LDA predicts that MoMgCa$_{2}$O$_{6}$ (Fm-3m) has a hole mass (harmonic mean over directions) of 1.226 m_e.
r2SCAN+rVV10 predicts that Pt2Sn2MoWS12 (C2) has a hole mass (harmonic mean over directions) of 0.681 m_e and an energy of mixing from PtSnMoS6 and PtSnWS6 in the P312 structure of -0.960 meV/atom.
PBEsol gives SnAg$_{2}$CaS$_{4}$ (I-42m) (remark: doubtful) a hole mass (harmonic mean over directions) of 0.712 m_e.
LAK predicts that SrO$_{3}$ (Aea2) has a hole mass (harmonic mean over directions) of 2.083 m_e.
LDA gives Mg$_{4}$SiGeO$_{8}$ (P3m1) a hole mass (harmonic mean over directions) of 3.579 m_e and an energy of mixing from Mg2SiO4 and Mg2GeO4 in the P-3m1 structure of 1.693 meV/atom.
v2-sregTM predicts that MgBaS$_{2}$O$_{8}$ (R-3) has a hole mass (harmonic mean over directions) of 2.790 m_e.
rev-vdW-DF2 gives a 2D form of PtSn$_{4}$S$_{3}$Se$_{7}$ (Cm) (2 layers) a hole mass (harmonic mean over directions) of 0.545 m_e.
r2SCAN+rVV10 predicts that InPbClI2 (Cmcm) has a hole mass (harmonic mean over directions) of 0.646 m_e.
LDA predicts that Os2SiGe (P21) (remark: doubtful) has a hole mass (harmonic mean over directions) of 0.887 m_e.
r2SCAN+D3(BJ) predicts that H$_{6}$SeSBr$_{2}$ (R3m) (remark: doubtful: it relaxed to a cell whose proportions differ from the given one's by over 8%) has a hole mass (harmonic mean over directions) of 0.811 m_e, a shear modulus (Hill average) of 8.39 GPa, a Young's modulus (Hill average) of 21.72 GPa, an elastic constant C11 of 40.71 GPa, an elastic constant C12 of 15.99 GPa and an elastic constant C13 of 13.09 GPa.
r2SCAN+D3(BJ) gives NbSe2Cl2 (P-1) a hole mass (harmonic mean over directions) of 2.314 m_e.
EV93 predicts that Se$_{4}$TeO (C2) has a hole mass (harmonic mean over directions) of 0.480 m_e and a median energy of the optical transitions of 2.916 eV.
TASK gives Sr2HfPbO6 (P21/c) (remark: doubtful) a hole mass (harmonic mean over directions) of 1.107 m_e.
revTPSS predicts that Li3ClI2 (Imm2) has a hole mass (harmonic mean over directions) of 1.089 m_e.
r2SCAN gives Ga2Al8P4Sb5As (C2) a hole mass (harmonic mean over directions) of 0.230 m_e and an energy of mixing from GaAl4P2As3 and GaAl4P2Sb3 in the Imm2 structure of 11.73 meV/atom.
r2SCAN predicts that MnCdAl4O8 (F-43m) has a hole mass (harmonic mean over directions) of 1.685 m_e, a shear modulus (Hill average) of 76.70 GPa, a Young's modulus (Hill average) of 204.1 GPa, a largest spin moment on one atom of 4.470 μB, an energy of mixing from CdAl2O4 and MnAl2O4 in the Fd-3m structure of 6.151 meV/atom and a Poisson's ratio (Hill average) of 0.331.